Calculated properties

Crystal & Symmetry & Theory & Result \\
\hline
ZnMnTa2O8 & C2, monoclinic & r2SCAN+U & mean Bader effective charge QB of Zn 1.45 e; mean Bader effective charge QB of Mn 2.06 e; mean Bader effective charge QB of Ta 2.98 e; mean Bader effective charge QB of O -1.18 e \\
Zr2TiPd3 & Imma, orthorhombic & DFT (r2SCAN) & mean Bader effective charge QB of Zr 1.33 e; mean Bader effective charge QB of Ti 1.49 e; mean Bader effective charge QB of Pd -1.38 e \\
TeS & P1, triclinic & r2SCAN+rVV10 & mean Bader effective charge QB of Te 0.39 e; mean Bader effective charge QB of S -0.39 e \\
C10H9NO6Zn & P-1, triclinic & r2SCAN+rVV10 & mean Bader effective charge QB of N -1.17 e; mean Bader effective charge QB of H 0.22 e; mean Bader effective charge QB of Zn 1.40 e; mean Bader effective charge QB of C 0.53 e; mean Bader effective charge QB of O -1.27 e \\
Ca2ZrMoO6 & P21/c & r2SCAN+U & mean Bader effective charge QB of Ca 1.60 e; mean Bader effective charge QB of Zr 2.63 e; mean Bader effective charge QB of Mo 2.36 e; mean Bader effective charge QB of O -1.36 e \\
Y3IrSi3 & C2/m & DFT (r2SCAN) & mean Bader effective charge QB of Y 1.57 e; mean Bader effective charge QB of Ir -1.82 e; mean Bader effective charge QB of Si -0.97 e \\
SrScCu2 & P4/mmm & DFT (r2SCAN) & mean Bader effective charge QB of Sr 1.19 e; mean Bader effective charge QB of Sc 1.48 e; mean Bader effective charge QB of Cu -1.34 e \\
Mg6Rh5Bi & Immm & DFT (r2SCAN) & mean Bader effective charge QB of Mg 1.58 e; mean Bader effective charge QB of Rh -1.74 e; mean Bader effective charge QB of Bi -0.79 e \\
HgAlTeI & P3m1 & r2SCAN+rVV10 & mean Bader effective charge QB of Hg -0.01 e; mean Bader effective charge QB of Al 2.03 e; mean Bader effective charge QB of Te -1.32 e; mean Bader effective charge QB of I -0.71 e \\
NbV4Mo3 & Pmmm, orthorhombic & DFT (r2SCAN) & mean Bader effective charge QB of Nb 0.03 e; mean Bader effective charge QB of V 0.53 e; mean Bader effective charge QB of Mo -0.72 e \\
ScPt2In & Cmcm, orthorhombic & DFT (r2SCAN) & mean Bader effective charge QB of Sc 1.72 e; mean Bader effective charge QB of Pt -1.19 e; mean Bader effective charge QB of In 0.66 e \\
CrRe2O8 & C2/m, monoclinic & r2SCAN+U+rVV10 & mean Bader effective charge QB of Cr 1.80 e; mean Bader effective charge QB of Re 2.93 e; mean Bader effective charge QB of O -0.96 e \\